formula; symmetry; case; method; result
Hf2ZnN; -; (11-20) film, about 10 Å thick (on the ordered crystal's own axes), with Mg for the outermost Zn; DFT (PBEsol); "mean nearest-neighbour (NN) spacing 2.328 angstrom; geometric thickness (center to center of the outermost atoms) 8.924 angstrom; minimum distance d_min from a substitution site to any atom in the rest of the slab 3.103 angstrom"
Cu₂PtRh; R3m, #160; (112̄0) surface plane, 4.0 Å film; DFT (r2SCAN); "mean nearest-neighbour (NN) spacing 2.482 angstrom; film thickness (nucleus to nucleus) 2.651 angstrom; min. internuclear distance 2.388 angstrom"